compound  symmetry  system  theory  result
Rb2CuVSe4  Fddd  -  DFT (PBE)  volume 31 Å³ per atom
tetragonal SiO2  No. 122  -  r2SCAN meta-GGA  net moment 0.0 μB per atom
monoclinic Rb2BaHfO4  No. 13  -  HSE06 hybrid DFT  calculated band gap 4.4 eV
NpNiB4  P4/mmm  -  r2SCAN meta-GGA  net moment 0.0 μB per atom
orthorhombic Cu3TaTe2Se2  No. 35  -  r2SCAN+rVV10  net moment 0.0 μB per atom
orthorhombic LiVF3  No. 70  -  r2SCAN+rVV10  volume 11 Å³ per atom
rhombohedral Li2Eu2Te3  No. 166  -  DFT (PBE)  energy of formation -1.4 eV per atom
CsMnS2  I-42d  -  r2SCAN+rVV10  density 3.70 g/cm³; energy above competing phases 106 meV/atom; cohesive energy 3.72 eV/atom; states at Fermi level 0.41 per eV per atom
tetragonal K3AgO2  No. 132  -  HSE06 hybrid DFT  calculated band gap 3.0 eV
Ag2Au4S3  P-3m1  -  r2SCAN+rVV10  volume 25 Å³ per atom
monoclinic Ac2CrMoO6  No. 11  -  r2SCAN+U  net moment 0.0 μB per atom
monoclinic Th3B2C3  No. 10  -  PBEsol, harmonic  lowest optical phonon at Γ (negative if imaginary) by PBEsol 80 cm⁻¹; highest phonon at Γ without the LO shift by PBEsol 1058 cm⁻¹; lowest phonon among the waves that double the cell (negative if imaginary) by PBEsol -47 cm⁻¹; most imaginary phonon (negative, or 0 if there is none) by PBEsol -47 cm⁻¹; top of the phonon spectrum by PBEsol 1058 cm⁻¹
orthorhombic ordered BaMnSb0.5As1.5  No. 44  -  r2SCAN+rVV10  density 5.75 g/cm³; energy above competing phases 14 meV/atom; cohesive energy 3.89 eV/atom
Cr2O3F  P21  -  r2SCAN+U  energy of formation -2.3 eV per atom
Ga4(BO3)3F3  P2  -  r2SCAN meta-GGA  density 5.00 g/cm³; energy above competing phases 31 meV/atom; cohesive energy 5.51 eV/atom
L21 Co2NbGa  -  double counting: fixed, kelvin: 600  PBEsol+DMFT at 600 K with a fixed double counting  magnetic ions' share of the states at the poorer edge of the gap by DMFT, taken as 0 if there is no gap or a wide band sets it 0.0 %